First-principles data

formula, space group, functional, DOS at the Fermi level [per eV per atom]
ZnCo5Ta2B2, "P4/mbm, No. 127", r²SCAN, 0.50